PET-OMat-S (machine-learned potential) run on Ru8CoRhNi6 (Cm) finished: polycrystalline shear modulus in the Voigt-Reuss-Hill approximation = 107.6 GPa, modulus of elasticity (Hill average) = 281.0 GPa, largest normal-mode wavenumber at the simulation cell's Brillouin-zone center = 272.1 cm-1, formation energy referenced to the Imm2 phases of Ru₄RhNi₃ and Ru₄CoNi₃ = 0.384 meV/atom, Poisson's ratio (Voigt–Reuss–Hill average) = 0.306, longitudinal sound speed in the polycrystalline material = 5.951 km s⁻¹
DFT (PBEsol) run on Ge₃C (112̄0) (R3̄m), 5.4 Å slab finished: D(E) averaged from about 0.2 eV below to about 0.2 eV above EF = 0.125 states/eV per atom
r²SCAN+SOC run on La₂AgAl₇ (P4mm) finished: D(E) averaged from about 0.4 eV below to about 0.4 eV above EF = 0.345 states/eV per atom
hybrid DFT (HSE06) run on Ti₄IrAu (110) (P4/mmm), 8.6 Å slab finished: vacuum work function = 4.06 eV
rVV10 run on ordered Si₀.₅Ge₀.₅S (Cm) finished: atomic volume = 23.5 Å³/atom
r²SCAN+SOC run on A15 Nb₃Ir finished: D(E) averaged from about 0.4 eV below to about 0.4 eV above EF = 0.682 states/eV per atom
mBEEF run on Nb₂W₃Mo₄ (101̄0) (P3̄m1), 7.7 Å slab finished: D(E) averaged from about 0.2 eV below to about 0.2 eV above EF = 0.809 states/eV per atom
DFT (r2SCAN) run on Pd6SnTe2 (P31m), Cl substituting for Te, 1 in 12 (remark: doubtful: it includes the strain energy of another functional's geometry) finished: substitutional energy = 0.47 eV
PBEsol+DMFT run on MnFe₂F₈ (110) (I4̄2m), 10.0 Å slab (remark: not the ground state) finished: maximum dynamically screened moment of a d shell in the paramagnetic state = 4.917 μ_B, maximum instantaneous local moment of a d shell = 4.925 μ_B
rVV10 run on Sn₂ZrF₈ (C2/m), isolated sheet, thickness of 2 layers finished: E_vac − E_CBM = 2.42 eV
DFT (PBEsol) run on ordered AgAlTe₀.₅Se₁.₅ (C2) finished: me* = 0.11 m0
MS0 run on AgSbTe (C2/m) finished: atomic volume = 27.9 Å³/atom
hybrid DFT (HSE06) run on KAuCdSe2 (P-1), Sr substituting for K, 1 in 6 finished: calculated largest gap near EF = 1.940 eV, calculated energy gap between occupied and unoccupied states = 0.000 eV
HSE06+D3(BJ) run on Cu₂MoCl₆ (R3̄) finished: maximum spin magnetic moment on a single atom = 1.787 μ_B
DFT (LDA) run on ScAu₃ (100) (Pmmn), 7.2 Å slab finished: D(E) averaged from about 0.2 eV below to about 0.2 eV above EF = 0.387 states/eV per atom
OFR2 run on BGe₁₁N₁₆ (P1) finished: maximum spin magnetic moment on a single atom = 0.239 μ_B
hybrid DFT (HSE06) run on Ba₃W₂O₉ (R3̄c), Ba-site Hf, on 1 of 6 sublattice sites finished: calculated largest gap near EF = 2.885 eV, calculated energy gap between occupied and unoccupied states = 1.873 eV
DFT (PBEsol) run on NiAl₂O₄ (I4₁/amd), Ni-site B, on 1 of 4 sublattice sites finished: substitutional energy = -2.04 eV
DFT (r2SCAN) run on Rh₅Ge₂Si (Pbam), Si-site Ga, on 1 of 4 sublattice sites finished: D(E) averaged from about 0.4 eV below to about 0.4 eV above EF = 0.508 states/eV per atom
DFT (LDA) run on brownmillerite-type Ca₂Al₂O₅ (remark: doubtful: it includes the strain energy of another functional's geometry) finished: formation energy = -3.50 eV/atom [lab value: Ca2Al2O5 (phase not stated): formation enthalpy -707 kcal/mol (298 K)]
vdW-DF-C09 run on In₂Si₂O₇ (C2/m) finished: calculated largest gap near EF = 2.853 eV, calculated energy gap between occupied and unoccupied states = 2.853 eV
DFT (PBEsol) run on YAgSn (101̄0) (P6₃mc), 12.1 Å slab finished: D(E) averaged from about 0.2 eV below to about 0.2 eV above EF = 0.568 states/eV per atom
DFT (r2SCAN) run on ordered Cd₀.₄Zn₀.₆S₀.₂Te₀.₈ (112̄0) (R3m), 6.5 Å slab finished: E_vac − E_CBM = 3.53 eV
BEEF-vdW run on MgRuCoSi (110) (F4̄3m), 8.2 Å slab finished: calculated energy band gap = 0.00 eV